Crystal	Method	Remark	Result
SiH2CH3(a) → CH3(a) + SiH2(a) on the molybdenum (110) surface	harmonic transition-state theory on optB88-vdW//rev-vdW-DF2	the same calculation in rev-vdW-DF2 missed its lab check on barriers	log10 of the forward rate coefficient in s⁻¹ at 200 °C 0.9; log10 of the forward rate coefficient in s⁻¹ at 300 °C 2.8; log10 of the forward rate coefficient in s⁻¹ at 400 °C 4.1; base-10 logarithm of the per-site reverse rate constant in s⁻¹ at 300 °C and unit coverages 2.9
surface reaction CH3CHC(O)CHC* + O* ⟶ CH2CHC(O)CHC* + OH* on the Ru(0001) slab	harmonic transition-state theory on rev-vdW-DF2	this method missed its lab check on barriers	log10 k_fwd (s⁻¹ per site, unit coverages) at 200 °C -1.1; log10 k_fwd (s⁻¹ per site, unit coverages) at 300 °C 1.4; log10 k_fwd (s⁻¹ per site, unit coverages) at 400 °C 3.2; base-10 logarithm of the per-site reverse rate constant in s⁻¹ at 300 °C and unit coverages 3.5